Formula, Space group, Case, Theory, Remark, Result, experiment
orthorhombic GaB₅N₃P₃, Amm2, -, PBEsol+D3(BJ), -, N(E) within ~0.4 eV of E_F 0.022 states/eV per atom, -
trigonal Nb₃WSe₇Te, P3m1, "(0001) biaxial strain, ε = +1.5%", GFN1-xTB (tight binding), -, N(E) within ~0.4 eV of E_F 0.839 states/eV per atom; energy relative to the unstrained structure 2.715 meV/atom; direction-averaged in-plane stress σ_ip (positive for tension) 1.434 GPa, -
orthorhombic GaAlMg₁₄, Amm2, applied [100]–[001] shear of +3%, DFT (PBEsol), -, N(E) within ~0.4 eV of E_F 0.388 states/eV per atom; shearing stress (τ) 0.375 GPa, -
trigonal NbSiC₂, P3m1, -, DFT (r2SCAN), -, N(E) within ~0.4 eV of E_F 0.373 states/eV per atom, -
orthorhombic CrW₂O₉, Cmmm, -, vdW-DF2, -, N(E) within ~0.4 eV of E_F 0.241 states/eV per atom, -
Zn2Cd3Sn3O8, P4mm, -, PBE+D3(BJ), -, N(E) within ~0.4 eV of E_F 0.187 states/eV per atom, -
monoclinic Ru₆Ta₅Ti, P2/m, -, DFT (PBEsol), -, N(E) within ~0.4 eV of E_F 0.603 states/eV per atom, -
delta-MoN, P63mc, +1.5% uniaxial strain along [0001], DFT-LDA, -, N(E) within ~0.4 eV of E_F 0.427 states/eV per atom, -
tetragonal Ni₄TiAs₂, P4₂/mnm, uniaxial strain ∥ [110]: +3%, DFT (r2SCAN), -, N(E) within ~0.4 eV of E_F 0.786 states/eV per atom, -
NbTa3O8, Immm, on the lattice of NbV3O8, DFT (PBE), -, N(E) within ~0.4 eV of E_F 0.457 states/eV per atom, -
PdMnO2, P4/mmm, -, WC, -, N(E) within ~0.4 eV of E_F 0.444 states/eV per atom; largest local magnetic moment (spin contribution) 4.271 μ_B, -
monoclinic MoNb₃S₄Se₄, Pm, -, DFT-LDA, doubtful, N(E) within ~0.4 eV of E_F 0.582 states/eV per atom, -
Ag2Nb3S6Te, Amm2, -, r2SCAN+rVV10, -, N(E) within ~0.4 eV of E_F 0.364 states/eV per atom, -
tetragonal V₅Ge₃, I4/mcm, -, PW91, -, N(E) within ~0.4 eV of E_F 0.807 states/eV per atom, -
jacobsite (manganese ferrite), -, -, DFT (r2SCAN), -, N(E) within ~0.4 eV of E_F 0.131 states/eV per atom; near-E_F spin polarization -99.61 %; largest local magnetic moment (spin contribution) 4.115 μ_B, "ordered moment = 4.6 μB (spinel, for Mn, 4.2 K, tetrahedral A site, neutron diffraction)"
trigonal Hf₃TiSe₄Te₄, P3m1, lattice fixed to that of TiPt₃Se₄Te₄, PBE+D3(BJ), -, N(E) within ~0.4 eV of E_F 0.322 states/eV per atom, -
Sn4SSeTe6, Pm, -, WC, -, N(E) within ~0.4 eV of E_F 0.545 states/eV per atom, -
tetragonal V₂SrC₂, P4mm, FM spin arrangement, DFT (PBE), -, N(E) within ~0.4 eV of E_F 0.712 states/eV per atom; near-E_F spin polarization -1.73 %; largest local magnetic moment (spin contribution) 0.190 μ_B, -
InMo₆Se₈ Chevrel phase, -, -, GFN1-xTB (tight binding), -, N(E) within ~0.4 eV of E_F 0.752 states/eV per atom, -
tetragonal Ni₉PtMn₂, P4/mmm, -, DFT (PBEsol), -, N(E) within ~0.4 eV of E_F 1.229 states/eV per atom; near-E_F spin polarization -18.17 %; largest local magnetic moment (spin contribution) 3.159 μ_B, -
In3Cu5O4, Cm, -, DFT (r2SCAN), doubtful, N(E) within ~0.4 eV of E_F 0.186 states/eV per atom, -
Sn3C2Ge, Cmc21, -, DFT (PBEsol), -, N(E) within ~0.4 eV of E_F 0.278 states/eV per atom, -
Ga3B3N4P2, P3m1, at 6 GPa, r2SCAN+rVV10, -, N(E) within ~0.4 eV of E_F 0.246 states/eV per atom, -
orthorhombic NiIr₅Ge₃Si₃, Imm2, -, WC, -, N(E) within ~0.4 eV of E_F 0.379 states/eV per atom, -